Computed values

| formula | system | theory | remark | result |
|---|---|---|---|---|
| pristine molybdenum (110) substrate | C atom (in C11H13Hf; bonded to 2 C and Hf, and to 2 Mo of the surface) of reacted HfCp2Me2 (split into C11H13Hf (on Mo) and CH3 (on Mo)), at a coverage of 0.89/nm² | r²SCAN ΔSCF on r²SCAN+rVV10 geometries | not checked against measurements; other products may be lower | core-level C 1s binding-energy shift (relative to C bonded to H, 2 C and Hf in gaseous HfCp2Me2, after adding the adsorbate-free surface's work function) -1.31 eV; initial-state part of the C 1s shift (relative to C bonded to H, 2 C and Hf in gaseous HfCp2Me2, after adding the adsorbate-free surface's work function) 1.31 eV; final-state (screening) part of the C 1s shift (relative to C bonded to H, 2 C and Hf in gaseous HfCp2Me2, after adding the adsorbate-free surface's work function) -2.62 eV |
| beta-Si3N4 | substitutional P on the Si site adjacent to substitutional C on the Si site, charge -3, atom: C with 2 N at 1.50 to 1.53 Å, 1 P at 1.79 Å and 1 Si at 1.90 Å, part of the defect | HSE06 ΔSCF on r²SCAN geometries | such values missed their lab check | C 1s core-level binding energy shift relative to substitutional C on the Si site in charge state 0 -6.32 eV |